[rMGGAC] SrHN [I4mm], (110)-oriented surface, 10.6-Å-thick slab: electron affinity (EA) = 0.85 eV
[r²SCAN] KNOF2 [Pnma], (100)-oriented surface, 10.3-Å-thick slab: electron affinity (EA) = 3.52 eV